compound  symmetry  system  theory  electron affinity [eV]  measured
Ag2ClBr (100) surface  Fmm2, #42  film 16.8 angstroms in thickness  N12-SX  4.0  -
α-divanadium pentoxide (100) surface  -  film 8.8 angstroms in thickness  HSEsol  5.3  V2O5 (Pmmn): electron affinity 6.46 eV
BiInCsH (11-20) surface  P3m1, #156  film 9.5 angstroms in thickness  WC  2.6  -
PdRa2O3 (001) surface  Immm, #71  film 13.5 angstroms in thickness  r2SCAN  1.8  -